Simulation summary

gaseous BCl(NMe2) (name: chloro(dimethylamido)boron) was studied in ωB97M-V//ωB97X-D3(BJ) (remark: not checked against measurements), where its VIE equals 7.73 eV, its IE_ad equals 6.27 eV, its EA_v equals 0.15 eV, its EA_ad equals 0.65 eV and its vertical detachment energy (VDE) of the anion equals 1.22 eV.

the gas-phase reaction SeH(OMe) → SeH2 + HCHO was studied in r2SCAN-D4//ωB97M-V (remark: not checked against measurements), where its one-step activation enthalpy at 298 K equals 225.4 kJ mol⁻¹.

Within r2SCAN meta-GGA, P migration by the vacancy mechanism in zinc-blende GaAs (F-43m) (path: the lowest for long-range travel, on As's site, paired with a vacancy of As, charge +1) is found to have an activation barrier for hopping of 2.55 eV.

Within r2SCAN+rVV10//rev-vdW-DF2, the reaction MoCp(CO)2* → Mo(CO)2* + (Cp)* on Mo(110) (remark: this method puts whole depositions too far uphill) is found to have a reaction energy with each species adsorbed separately of 0.62 eV.

Within PBEsol on HSE06 geometries, the point defect V_{Ti} in rutile titanium dioxide (P4₂/mnm) (charge 0, spin 1, about C1 symmetry, nucleus: O with 3 Ti at 1.93 to 2.05 Å, 2.65 Å from the atom with the most spin) (remark: the state is in doubt) is found to have a ¹⁷O A_iso of -2.41 MHz, an anisotropic part b of the ¹⁷O hyperfine interaction (A∥ = a_iso + 2b) of -2.59 MHz, a ¹⁷O CQ of 1.22 MHz and a Voronoi atomic spin population ρ of 0.029 electrons.

Within ωB97M-V//ωB97X-D3(BJ), the gas-phase ligand-exchange reaction BBr₃ + AlH₃ → BHBr₂ + AlH₂Br is found to have an Eckart tunneling correction factor for the highest transition state at 100 °C of 1, an Eckart tunneling correction factor for the highest transition state at 200 °C of 1, an Eckart tunneling correction factor for the highest transition state at 300 °C of 1 and an Eckart tunneling correction factor for the highest transition state at 400 °C of 1.

the gas-phase dissociative ionization e⁻ + RhOI → RhO + I⁺ + 2 e⁻ was studied in CCSD(T)//ωB97X-D3(BJ) (remark: not checked against measurements; some of this molecule's thresholds have a large triples correction; includes a large, rough spin-orbit shift), where its thermochemical threshold at 0 K equals 12.58 eV.

Within PBE0-D3(BJ) on a saddle from the learned potential OrbMol-v2, MoO₂I₂ + SiF₂ → MoO₂(SiF₂I)I (insertion, gas phase) (remark: not checked against measurements; DFT didn't confirm this saddle) is found to have a ΔEel(separated reactants → TS) for step 1 of 2 on the singlet potential energy surface of -23.2 kJ mol⁻¹ and a ΔEel(separated reactants → TS) for step 2 of 2 on the singlet potential energy surface of -79.6 kJ mol⁻¹.

Within ωB97M-V/SMD//B3LYP-D4, the aqueous cleavage of the Si-N bond of Si(OH)3-NH2 (a cluster model of silicon nitride) by OH⁻ (no further explicit waters, etchant at 1 mol/L, associative path) (remark: this method missed its lab check; with so few waters the separated reactants lie too high, so the etchant seems too reactive) is found to have a relative Gibbs energy of the pre-reactive complex (25 °C, separated reactants as zero) of -44.3 kJ mol⁻¹, a free energy of the Si–O bond-forming transition state TS1 relative to the isolated reactants at 25 °C of 40.9 kJ mol⁻¹, a Gibbs free energy of the intermediate (adduct) relative to the separated reactants at 25 °C of -19.0 kJ mol⁻¹ and a relative Gibbs energy of the post-reaction complex (25 °C, separated reactants as zero) of -81.8 kJ mol⁻¹.

The reaction Ge-O + H2O → Ge-OH + H-O of one molecule with one Ge-O bond in amorphous phase of GeO₂ (attack on Ge bonded to 4 O, cleaving one typical 1.75 Å bond to O that bridges 2 Ge at 132°) was studied in r2SCAN on r2SCAN+rVV10 geometries (remark: not checked against measurements; a learned potential made the glass; other bonds change too), where its pre-reactive complex energy relative to the separated reactants (free molecule and empty glass) equals -0.48 eV.

Within transition-state theory on rev-vdW-DF2//r2SCAN+rVV10, (cyclopentadienyl)indium adsorbed on amorphous Al₂O₃ with 7.2 OH/nm² (surface cell area 1.11 nm²) (remark: not checked against measurements; one patch of a glass that a learned potential made; the adsorbed molecule has a nearly broken bond; the slab has a lower form) is found to have an Arrhenius desorption activation energy of the intact molecule at 250 °C of 0.77 eV, a log10(k_des/s⁻¹) for molecular desorption at 150 °C of 7.5, a log10(k_des/s⁻¹) for molecular desorption at 250 °C of 9.3, a log10(k_des/s⁻¹) for molecular desorption at 350 °C of 10.5 and a log10(k_des/s⁻¹) for molecular desorption at 450 °C of 11.3.

substitutional S on the Mo site in freestanding 2H-MoS₂ monolayer was studied in HSE06 hybrid DFT (remark: such sites, shapes and spins missed their lab check), where its spin magnetic moment per supercell, charge state +1 equals 1 μ_B, its spin magnetic moment per supercell, charge state 0 equals 0.0 μ_B and its spin magnetic moment per supercell, charge state -1 equals 1 μ_B.

Al,Ti-codoped t-ZrO₂ (P42/nmc) with 12.5% Al and 6.25% Ti on the cation sublattice and 3.12% of O sites vacant for charge compensation (fully relaxed, single Zr₂₆Al₄Ti₂O₆₂ SQS) was studied in r2SCAN+rVV10, where its O effective coordination number equals 2.9 and its average length of bonds to O equals 2.067 Å.

The reaction Mo(CO)5* + H2 → Mo(CO)5(H2) (which leaves the surface) on hydroxylated monoclinic ZrO2(-111), with 4.5 bridging OH per nm², carrying the product of Mo(CO)6 → Mo(CO)5* + CO (1.33 nm² cell, gas at 10 Pa) was studied in transition-state theory on r2SCAN+rVV10 (remark: not checked against measurements), where its common logarithm of k_des in s⁻¹ for the volatile product at 250 °C equals 12.2 and its log10 of the reaction probability per impingement at T = 250 °C equals -10.0.

Interstitial Mo in monoclinic HfO2 (P21/c) (net spin 1 μB at charge +1 and 0 μB at charge 0) was studied in HISS (remark: the spin is unsure; the host also self-traps holes; such values missed their lab check), where its vertical photoluminescence energy for hole capture at charge 0 equals 4.35 eV and its vertical hole photoionization energy of the defect in charge state +1 equals 6.06 eV.

Within r2SCAN meta-GGA, the point defect Cᵢ in β-gallium oxide (net magnetization 0 μB (q = +2), 1 μB (q = +1)) (remark: one charge is never the lowest (negative U); such energies were too low in their lab check) is found to have an optical ionization energy (vertical) for electron detrapping from charge +1 of 1.63 eV.

Within HSE06 + transition-state theory with r2SCAN prefactors, interstitial H₂ in amorphous In-Zn-O (In:Zn = 5:1) (mean over sites beside voids) (remark: a learned potential made the glass; not checked against measurements) is found to have a common logarithm of the H₂ jump rate over the lowest barrier, per second, 100 °C, charge state 0 of 0.4, a common logarithm of the H₂ jump rate over the lowest barrier, per second, 250 °C, charge state 0 of 3.8 and a common logarithm of the H₂ jump rate over the lowest barrier, per second, 400 °C, charge state 0 of 5.7.

Within r2SCAN+rVV10, Y-doped wurtzite GaN with Y on 33.3% of cation sites ((0001) film, 0% epitaxial strain, one Ga₃₂Y₁₆N₄₈ SQS supercell, single-domain state) (remark: not checked against measurements) is found to have a stiffness coefficient C11 of 234 GPa, a stiffness coefficient C12 of 129 GPa, a stiffness coefficient C13 of 118 GPa, a stiffness coefficient C33 of 216 GPa and a stiffness coefficient C44 of 62 GPa.

Within HISS, the point defect Ca_{Al} in aluminum nitride (AlN) (net magnetization 2 μB (q = +1), 1 μB (q = 0)) (remark: such values missed their lab check) is found to have a vertical optical emission energy, conduction band to defect, charge +1 before capture of 4.78 eV, an optical ionization energy (vertical) for electron detrapping from charge 0 of 6.61 eV and a vertical hole photoionization energy of the defect in charge state +1 of 1.83 eV.

The reaction Br* + H* → HBr(g) (recombinative desorption) at two bonded surface atoms (Si-Br and C-H) on 4H-SiC (112̄0) surface with the remaining sites H-covered (1.07 nm² supercell) was studied in HSE06-D3(BJ)//r2SCAN+rVV10 (remark: r2SCAN+rVV10 missed its lab check on barriers; the saddle may be that of another motion), where its ΔE‡ equals 3.77 eV, its ΔE‡_rev (adsorbed products) equals 0.07 eV and its overall activation energy, largest rise from any state to a later one, with desorption included equals 4.17 eV.

Within r2SCAN meta-GGA, a Zn atom (neighbours O at 1.91, 1.96 and 2.07 Å; H at 1.59 Å; nearest metal Zn at 2.85 Å; 1.59 Å from the defect) at an O vacancy holding one H (charge -1; as H on metal; the missing O was bonded to 1 Ga and 2 Zn; nearest metals Zn at 1.6 Å, Ga at 1.7 Å, Zn at 2.1 Å, Zn at 2.8 Å and Zn at 3.7 Å) in reduced-density amorphous InGaZnO₄ (ρ = 5.24 g cm⁻³) (remark: not checked against measurements; a learned potential made the glass; it may ionize in a larger cell; metals trap two of the electrons, and in HSE06 such forms are almost never as stable as charge +1; without the cell's charged background, about 0.2 eV higher per unit of positive charge; with the core hole its sign may differ) is found to have an initial-state contribution to the Zn 1s binding energy shift from the average over Zn atoms in the defect-free film of 0.15 eV and a ΔEB(Zn 1s, initial state) with respect to the same site in the defect-free cell of 0.24 eV.

the gas-phase dissociation Ir(CO)(CNMe) → Ir(CNMe) + CO (CNMe: methyl isocyanide) was studied in B2GP-PLYP-D3(BJ)//ωB97X-D3(BJ) (remark: not checked against measurements), where its bond strength (BDE, 0 K) equals 2.40 eV.

Within HSE06 hybrid DFT, the point defect N_{O} in zircon-type ZrSiO₄ (charge 0, spin 1/2, about Cs symmetry, nucleus: O with 1 Si at 1.63 Å and 2 Zr at 2.13 to 2.29 Å, 2.86 Å from the atom with the most spin, mean of 2 alike) is found to have a ¹⁷O A_iso of -2.41 MHz, an anisotropic part b of the ¹⁷O hyperfine interaction (A∥ = a_iso + 2b) of -1.69 MHz, a ¹⁷O CQ of -2.83 MHz, an asymmetry parameter η of 0.82, a Voronoi atomic spin population ρ of 0.008 electrons and an integrated p spin density inside the atomic PAW sphere of 0.007 electrons.

Within PBE0-D3(BJ)/SMD//B3LYP-D4, the aqueous oxidation of the Ge-H bond of GeH(GeH3)2-H (a cluster model of germanium) by H2O2 with NH3 (3 additional explicit water molecules, 1 M preassociated etchant, single-step oxidation) (remark: this method missed its lab check) is found to have a relative Gibbs energy of the pre-reactive complex (25 °C, separated reactants as zero) of 21.4 kJ mol⁻¹, a Gibbs energy of the transition state relative to the separated reactants (Ge-O forms, H-O forms, Ge-H breaks, O-O breaks and H transfer, 25 °C) of 125.7 kJ/mol and a relative Gibbs energy of the post-reaction complex (25 °C, separated reactants as zero) of -331.1 kJ mol⁻¹.